HSEsol run on Na2PdS2 in Cmc21 finished: net moment = 0.0 μB/atom
r2SCAN+rVV10 run on Pd3Bi2S2 in I213 finished: net moment = 0.0 μB/atom
r²SCAN run on Ba2PbV2O8 in R-3m finished: net moment = 0.0 μB/atom
GGA-PBE run on LiNiAlSi in F-43m finished: net moment = 0.0 μB/atom